DFT results

Formula & Symmetry & Case & Functional & Remark & Result \\
\hline
NbHf2Se2Te4 & P3m1, No. 156 & neutral vacant Se site (site 1 of 2), 36-atom cell & optB88-vdW & - & density of states within about 0.4 eV of the Fermi level 0.482 states/eV per atom \\
Zr2Cu2GeSiP2 & P-4m2 & W substituting for Zr, 1 in 8 & optB88-vdW & - & density of states within about 0.4 eV of the Fermi level 0.289 states/eV per atom \\
Nb3Si2 & P4/mbm & - & MS-B86bl & - & density of states within about 0.4 eV of the Fermi level 0.562 states/eV per atom \\
Ag2Co2Ru5Nb3 & Pm, No. 6 & neutral C interstitial defect, 24-atom cell & r²SCAN & doubtful & density of states within about 0.4 eV of the Fermi level 0.656 states/eV per atom; spin polarisation near the Fermi level -7.83 %; net spin moment of the cell 2.778 μB; largest spin moment on one atom 1.627 μB \\
Co2Fe3Mn6Ge & Cmmm, No. 65 & - & optPBE-vdW & - & density of states within about 0.4 eV of the Fermi level 1.033 states/eV per atom; spin polarisation near the Fermi level 51.18 %; largest spin moment on one atom 2.392 μB \\
ThSi2-type YSi2 & - & Pb incorporated on the Y sublattice, 1 in 10 & r²SCAN & - & density of states within about 0.4 eV of the Fermi level 0.402 states/eV per atom \\
SnCdS2 & P4/mmm, No. 123 & neutral Cd self-interstitial, 32-atom cell & r²SCAN & - & density of states within about 0.4 eV of the Fermi level 0.190 states/eV per atom \\
Sn4Cu3Ag9 & Pm, No. 6 & Pb incorporated on the Sn sublattice (site 4 of 4), 1 in 8 & WC & doubtful & density of states within about 0.4 eV of the Fermi level 0.289 states/eV per atom \\
Sc4GeTeSe2 & P2/m & neutral Sc vacancy (next to 2 Ge, 3 Se and 1 Te), 32-atom cell & r²SCAN & - & density of states within about 0.4 eV of the Fermi level 0.351 states/eV per atom \\
Al4Rh3Ru & Pmmm, No. 47 & neutral vacant Rh site (site 2 of 2), 32-atom cell & r²SCAN & - & density of states within about 0.4 eV of the Fermi level 0.216 states/eV per atom \\
NiHf4Ge & I422, No. 97 & neutral antisite Ge on the Ni sublattice, 24-atom cell & SCAN+rVV10 & - & density of states within about 0.4 eV of the Fermi level 0.910 states/eV per atom \\
ZrIr2Cu & P4/mmm & - & WC & - & density of states within about 0.4 eV of the Fermi level 0.708 states/eV per atom \\